Calculated properties

- α-Al2O3 in R-3c, #167, tantalum at an interstitial site, global-minimum configuration found for each charge state: DD-r2SCAN (remark: not checked against measurements) transition level ε(+/3+) measured from the VBM 6.34 eV, d(E_T − E_V)/dp, +3/+1 level -10 meV/GPa, pressure coefficient of the energy separation from the (+3/+1) level up to the CBM 60 meV/GPa
- thermal ALD of MoSi2 on Si-terminated hexagonal MoSi2(10-11) from Mo(N(CH3)2)4, then SiH2I2, doses: 10 Pa for 2 s then 100 Pa for 10 s, with 5 s purges: a mean-field microkinetic model on RPBE//rev-vdW-DF2 (worse than guessing on published processes) (remark: this model missed its lab check; growth from the precursor alone may be false; the model has no sink for the precursor's carbon, so any that stays limits growth; saturation is unsure, as dense layers rebuild the surface; no growth of MoSi2; that may be false, as this functional puts deposition too far uphill) net growth per cycle (GPC) of Mo at 400 °C 0.00 atoms/nm², net growth per cycle (GPC) of Si at 400 °C 0.00 atoms/nm²
- the reaction Mo(PhMe)2* → Mo(cyclo[C(CH2)CHCHCHCHCH])(PhMe)* + H* on Mo(110) precovered with 9.1 O per nm², 1.75 nm² cell: optB88-vdW//rev-vdW-DF2 (remark: the same calculation in rev-vdW-DF2 missed its lab check on clean surfaces' barriers; includes a transfer of charge that depends on the cell, and is probably overstated; the barrier may be too high, as the path starts above the reactants' lowest state; the layer rearranges into a higher form than its reference, and a lower one may exist) activation energy from the adsorbed reactant 1.54 eV
- MgO, substitutional aluminum impurity at the magnesium site neighboring hydrogen at an interstitial site, charge +1, spin 1/2, about Cs symmetry, nucleus: Mg with 1 H at 1.87 Å and 6 O at 2.07 to 2.20 Å, 1.87 Å from the atom with the most spin, mean of 2 alike: HSE (remark: this charge is never the stable one; the isotropic part lacks core polarization) A_iso(²⁵Mg) 2.11 MHz, anisotropic ²⁵Mg hyperfine coupling constant b (A∥ = a + 2b) -0.74 MHz
- wurtzite ZnO in P63mc, Co on Zn's site, charge +1, 4 unpaired electrons, no free-carrier scattering, 1e20 defects/cm³: r2SCAN + T-matrix and Boltzmann transport (remark: this method missed its lab check on dopants that give free carriers; the defect's scattering is probably a little low; leaves out scattering by the defect's spin or reorientation; the change in the bonds probably reaches beyond the atoms calculated) ⟨τ_ph-def⁻¹⟩ at 1.5 THz 0.42 ns⁻¹, ⟨τ_ph-def⁻¹⟩ at 2 THz 1.3 ns⁻¹, ⟨τ_ph-def⁻¹⟩ at 3 THz 18 ns⁻¹, ⟨τ_ph-def⁻¹⟩ at 4 THz 21 ns⁻¹
- amorphous Ga2O3 (a-Ga2O3), Ga atom (bonded to 4 O at 1.82 to 1.87 Å), quenched sample no. 6, free of defects: r2SCAN with semicore states (remark: such values missed their lab check; a learned potential made the glass) ⁷¹Ga quadrupole coupling constant (C_Q) 10.0 MHz
- bare Co(0001), band of the symmetric Co-Mo stretch of Mo bonded to three Cl, five Co and O (mixed with the motion of the slab's own bonds; one mode per cell) at the reacting site after the step MoOCl4 → MoOCl3* + Cl*, 0.8 nm² cell: rev-vdW-DF2 (remark: the product may have lower forms) mean bond distance of the stretching bonds 2.214 Å
- amorphous Ga-Zn-O with Ga:Zn = 1:1, O atom (bonded to 1 Ga and 2 Zn; 3.14 Å from the defect) at interstitial H (charge +1; as a hydroxyl; nearest metals Zn at 2.4 Å, Zn at 2.4 Å, Zn at 2.6 Å, Ga at 2.7 Å and Zn at 2.7 Å): r²SCAN (remark: such values missed their lab check; a learned potential made the glass; includes a lasting rearrangement of the glass) C_Q(¹⁷O) 4.14 MHz, electric field gradient asymmetry parameter 0.26